Simulation summary

S2Sc3Se (0 0 1) surface (space group Immm), 22.2 Å film by DFT (PBEsol) -> work function 3.1 eV
P2RuSc6 (10-10) surface (space group P-62m), 18.5 Å film by HSE06 hybrid DFT -> theoretical bandgap 0.0 eV
NNiSiY (1 0 0) surface (space group P4/nmm), 9.0 Å film by DFT-LDA -> density of states within about 0.2 eV of the Fermi energy 0.587 states/eV per atom
Ag8CuIn5 (space group P3m1), Zn substituting for Ag (site 6 of 8), 12.5% Zn by DFT (PBEsol) -> lattice parameter along the a axis 3.050 Å, lattice parameter c 32.65 Å, average distance from the dopant site to its 12 nearest neighbors 2.819 Å, relative change in volume per atom -0.849 %
B2Ba2O6Sr (space group C2/m) by r2SCAN+D3(BJ) (remark: doubtful) -> directional harmonic mean hole mass ⟨1/m_h*⟩⁻¹ 1.933 m0
Ta3Nb2TiC6 (space group P-1), neutral Ti-on-Ta antisite (site 2 of 2), 24-atom cell by OFR2 -> density of states within about 0.4 eV of the Fermi energy 0.343 states/eV per atom
ordered In0.1Al0.9Sb (space group P1), neutral vacancy on the Sb sublattice (site 3 of 10), 40-atom cell, from the pure elements by HSE06 hybrid DFT (remark: doubtful: it includes the strain energy of another functional's geometry) -> defect formation enthalpy ΔH_f 3.8 eV
C3Nb4TaV (space group P3m1), Ge dopant on a C site (next to 3 Nb and 3 V), 1 in 12 by DFT (PBEsol) -> density of states within about 0.4 eV of the Fermi energy 0.601 states/eV per atom
ordered Sn2HgSe1.5Te1.5 (space group Pm) by GW (G₀W₀@r2SCAN) -> E_onset (α = 10 μm⁻¹) 1.335 eV, R(589 nm) 50.90 %, index of refraction at 589 nm 4.026, imaginary part of the refractive index at 589 nm 2.746, index of refraction at 193 nm 1.339, imaginary part of the refractive index at 193 nm 1.675
SnPtS2Se2 (space group Cm) by HISS -> electron effective mass m* 0.41 m0
Y2PtSi3 (space group Fmmm), La substituting for Y (next to 4 Pt and 8 Si), 1 in 8 by HSE06 hybrid DFT -> density of states within about 0.4 eV of the Fermi energy 0.302 states/eV per atom
ordered In0.5Ga0.5P0.75As0.25 (space group Pm), neutral vacancy on the P sublattice (site 6 of 6), 32-atom cell, from the pure elements by SCAN (remark: doubtful: it includes the strain energy of another functional's geometry) -> defect formation enthalpy ΔH_f 2.6 eV
F8MgY2 (1 1 0) surface (space group C2/m), 11.0 Å film by HSE06 hybrid DFT -> mean nearest-neighbor separation 2.032 Å, film thickness (nucleus to nucleus) 10.72 Å, minimum distance between any two atoms 1.887 Å
Ca4N2Pd (space group Cmcm), Sc dopant on a Ca site (4-fold site), 1 in 16 by r2SCAN+D3(BJ)-ATM -> substitution energy -0.6 eV
Al6MnSi2 (space group P-62m) by optB86b-vdW -> density of states within about 0.2 eV of the Fermi energy 0.326 states/eV per atom
elpasolite CrF6K2Na (1 1 0) surface, 5.8 Å film by r2SCAN meta-GGA -> ionization potential (IP) 5.2 eV